Calculated properties

Ca2CdZnSe4 (space group Amm2) | r²SCAN50 (remark: doubtful: it includes the strain energy of another functional's geometry) | energy per atom referenced to the I4̄2m atomic arrangement 9.721 meV/atom
Cu₂BrI, 2D sheet | DFT (PBEsol) | theoretical min. direct gap 1.506 eV
Y2SbO2 (space group I4/mmm) | SevenNet-l3i5 (machine-learned potential) | heat of formation -2.69 eV atom⁻¹
TiCdTeO₆ (space group P3̄1m) | r2SCAN meta-GGA | atomic volume 12.9 Å^3/atom
InAu₂SeS₂ (space group Cc), on the lattice of Cu2InSeS2 | r2SCAN meta-GGA | electronic DOS in a window of about ±0.4 eV centered on the Fermi energy 0.392 states/eV per atom
Ag₂Li₇ (space group P3̄1m) | DFT-LDA | lowest optical-branch frequency at the BZ center (negative for an imaginary mode) 88.18 cm^-1
VGaF3 (space group Pm-3m), +2% biaxial strain in the (001) plane, other dimensions held | PBEsol+U | total magnetic moment per atom 0.00 μB per atom
TaGe (space group P63/mmc) | TPSS | electronic DOS in a window of about ±0.2 eV centered on the Fermi energy 0.840 states/eV per atom
AlCoNbLi (space group P4/nmm) | DFT (PBEsol) | atomic volume 13.3 Å^3/atom
C2H8ClN (space group C2/m) | N12 | harmonic mean of the directional hole effective masses 2.389 m_e
RuF2Cl2 (space group Cmmm) | DFT-LDA (remark: not the ground state) | total magnetic moment per atom 0.37 μB per atom
RhLi₂Na₂O₄ (space group C2/m) | DFT (PBEsol) | electronic DOS in a window of about ±0.2 eV centered on the Fermi energy 0.390 states/eV per atom | spin polarisation near the Fermi level -88.89 % | maximum local spin moment 0.594 μB
cesium tetrafluoroarsenate(III) (space group C2) | PET-MAD-S 1.6 (machine-learned potential) | heat of formation -2.58 eV atom⁻¹
MoBaCl₆ (space group R3̄) | HSE06 hybrid DFT | maximum local spin moment 1.693 μB
Si2C3 (space group Imma), +2.4% biaxial strain in the (010) plane | rVV10 (remark: doubtful: the k-mesh, or the interpolation on it, may be too coarse) | electronic DOS in a window of about ±0.2 eV centered on the Fermi energy 0.238 states/eV per atom
C₂H₂N₆O₄ (space group P2₁/c), at 1.5 GPa | BEEF-vdW | theoretical min. direct gap 3.021 eV